At the v2-sregTM level, a substitutional Se impurity at the S site (site 4 of 4) in triclinic MnSb2S4 [P-1] (substituted fraction x = 1/16) (remark: not the ground state) shows a total magnetic moment per cell of 20 μ_B and a largest local spin magnetic moment μ_spin of 4.304 μ_B. At the PBEsol level, a substitutional Hg impurity at the In site (site 2 of 2) in rhombohedral Y3InO6 [R-3] (substituted fraction x = 1/4) shows a total magnetic moment per cell of 1 μ_B and a largest local spin magnetic moment μ_spin of 0.184 μ_B. According to TASK, a substitutional P impurity at the O site (next to 4 Sc) in monoclinic ScO2 (scandium dioxide) [C2/m] (substituted fraction x = 1/16) has a total magnetic moment per cell of 1 μ_B and a largest local spin magnetic moment μ_spin of 0.332 μ_B. According to r²SCAN, a substitutional S impurity at the Cl site in cubic Fr2SiCl6 [Fm-3m] (substituted fraction x = 1/24) has a total magnetic moment per cell of 1 μ_B and a largest local spin magnetic moment μ_spin of 0.533 μ_B. According to HSE06, a substitutional Sb impurity at the Te site in tetragonal ordered PbS0.5Se0.25Te0.25 [P4mm] (substituted fraction x = 1/4) (remark: doubtful) has a total magnetic moment per cell of 0.000 μ_B and a largest local spin magnetic moment μ_spin of 0.000 μ_B. At the PBEsol level, a neutral In vacancy (next to 4 Se) in tetragonal CuIn5S4Se4 [P-42m] (28-atom simulation cell) shows a total magnetic moment per cell of 1.074 μ_B and a largest local spin magnetic moment μ_spin of 0.226 μ_B. According to BEEF-vdW, a neutral O vacancy (site 3 of 3) in orthorhombic KTaO3 (KTO) [Cmmm] (30-atom simulation cell) (remark: doubtful: the moment doesn't fit the electron count, so bands are partly filled on this k-mesh) has a total magnetic moment per cell of 1.045 μ_B and a largest local spin magnetic moment μ_spin of 0.131 μ_B. According to TM, a substitutional W impurity at the Ag site in orthorhombic Ag2CdGeS4 [Pmn2_1] (substituted fraction x = 1/8) has a total magnetic moment per cell of 0.945 μ_B and a largest local spin magnetic moment μ_spin of 0.578 μ_B. According to r²SCAN, a substitutional C impurity at the O site in spinel magnesium orthogermanate (substituted fraction x = 1/32) has a total magnetic moment per cell of 2 μ_B. According to PBEsol, P substituting for O in RaB2SnO6 [R-3] (1 in 18) (remark: doubtful: the cell isn't fully relaxed) has a total magnetic moment per cell of 1 μ_B and a largest local spin magnetic moment μ_spin of 0.304 μ_B. At the LDA level, a substitutional Ti impurity at the Cu site in tetragonal CuBS2 [I-42d] (25% Ti substitution) (remark: doubtful: the moment doesn't fit the electron count, so bands are partly filled on this k-mesh) shows a total magnetic moment per cell of 2.579 μ_B and a largest local spin magnetic moment μ_spin of 1.270 μ_B. At the N12 level, a substitutional Mn impurity at the Zn site in cubic Cu6ZnO8 [Fm-3m] (substituted fraction x = 1/4) (remark: doubtful) shows a total magnetic moment per cell of 1.035 μ_B. According to r²SCAN, a substitutional Mg impurity at the In site in orthorhombic ordered In0.25Al0.75P0.25As0.75 [Pmm2] (substituted fraction x = 1/4) (remark: doubtful) has a total magnetic moment per cell of 0.225 μ_B and a largest local spin magnetic moment μ_spin of 0.074 μ_B. According to r2SCAN+rVV10, a neutral Pt antisite on the S site (next to 3 Mn) in rhombohedral Mn3PtS8 [R-3m] (24-atom simulation cell) has a total magnetic moment per cell of 18 μ_B and a largest local spin magnetic moment μ_spin of 3.163 μ_B. According to r²SCAN, a neutral Al vacancy in cubic Cs2NaAlF6 [Fm-3m] (40-atom simulation cell) has a total magnetic moment per cell of 3 μ_B and a largest local spin magnetic moment μ_spin of 0.383 μ_B. According to AK13, a neutral Mg antisite on the Mo site in monoclinic MgMoF5 [C2/c] (28-atom simulation cell) (remark: not the ground state) has a total magnetic moment per cell of 8 μ_B and a largest local spin magnetic moment μ_spin of 2.732 μ_B. At the r²SCAN level, Re substituting for Mn in MnAu5Al [P4/mmm] (1 in 4) (remark: doubtful) shows a total magnetic moment per cell of 2.297 μ_B. According to LDA, Rh substituting for Ti in TiAu2 [I4/mmm] (1 in 9) (remark: doubtful) has a total magnetic moment per cell of 0.011 μ_B. At the PBEsol level, a substitutional Sb impurity at the Te site (4-fold site) in orthorhombic BaMgTe2O7 [Ama2] (substituted fraction x = 1/12) (remark: doubtful: the cell isn't fully relaxed) shows a total magnetic moment per cell of 1 μ_B and a largest local spin magnetic moment μ_spin of 0.142 μ_B. According to PBEsol, Ag substituting for Si in high-pressure clinoenstatite (MgSiO3) [C2/c] (1 in 8) has a total magnetic moment per cell of 1 μ_B and a largest local spin magnetic moment μ_spin of 0.481 μ_B. According to r²SCAN, a neutral Al antisite on the Pt site in cubic TaPtAl [F-43m] (24-atom simulation cell) has a total magnetic moment per cell of 3 μ_B and a largest local spin magnetic moment μ_spin of 0.442 μ_B. According to vdW-DF2, Sc substituting for Ti in Zn2TiO4 [P4322] (1 in 4) (remark: doubtful: the moment doesn't fit the electron count, so bands are partly filled on this k-mesh) has a total magnetic moment per cell of 0.584 μ_B and a largest local spin magnetic moment μ_spin of 0.043 μ_B. According to PBEsol, a neutral Cd vacancy (site 4 of 4) in trigonal Cd4Zn2S5Se [P3m1] (36-atom simulation cell) (remark: doubtful) has a total magnetic moment per cell of 0.215 μ_B and a largest local spin magnetic moment μ_spin of 0.031 μ_B. According to PBEsol, a substitutional Sn impurity at the Bi site in a sheet of MgBi2Te4 (substituted fraction x = 1/8) (remark: doubtful: the moment doesn't fit the electron count, so bands are partly filled on this k-mesh) has a total magnetic moment per cell of 0.554 μ_B and a largest local spin magnetic moment μ_spin of 0.074 μ_B. At the r2SCAN+rVV10 level, a substitutional Nb impurity at the Bi site (site 1 of 3) in nevskite (bismuth monoselenide) [P-3m1] (substituted fraction x = 1/18) shows a total magnetic moment per cell of 2.025 μ_B and a largest local spin magnetic moment μ_spin of 1.466 μ_B. According to r²SCAN, a neutral native K interstitial in monoclinic K2Mn3S4 [P2/c] (36-atom simulation cell) (remark: not the ground state) has a total magnetic moment per cell of 59 μ_B and a largest local spin magnetic moment μ_spin of 4.351 μ_B. At the r2SCAN+D3(BJ) level, Sb substituting for Sn in SnZrBr6 [C2/m] (1 in 4) shows a total magnetic moment per cell of 1 μ_B and a largest local spin magnetic moment μ_spin of 0.481 μ_B. According to BLYP, a substitutional Rh impurity at the Mg site (4-fold site) in trigonal Mg3Nb6O11 [P-3m1] (substituted fraction x = 1/6) has a total magnetic moment per cell of 2.986 μ_B and a largest local spin magnetic moment μ_spin of 1.914 μ_B. At the r²SCAN level, Fe substituting for V in zircon-type LuVO4 [I41/amd] (1 in 6) shows a total magnetic moment per cell of 3 μ_B and a largest local spin magnetic moment μ_spin of 2.192 μ_B. At the r2SCAN+rVV10 level, a substitutional Ti impurity at the Y site (6-fold site) in rhombohedral Y7FeI12 [R-3] (substituted fraction x = 1/14) shows a total magnetic moment per cell of 1 μ_B and a largest local spin magnetic moment μ_spin of 1.936 μ_B. According to WC, a neutral Cu vacancy in tetragonal CuInCl4 [I-4] (30-atom simulation cell) has a total magnetic moment per cell of 1 μ_B and a largest local spin magnetic moment μ_spin of 0.178 μ_B. According to PBEsol, a substitutional B impurity at the Si site in cubic Cs2SiF6 (cesium fluorosilicate) [Fm-3m] (substituted fraction x = 1/4) has a total magnetic moment per cell of 1 μ_B and a largest local spin magnetic moment μ_spin of 0.127 μ_B.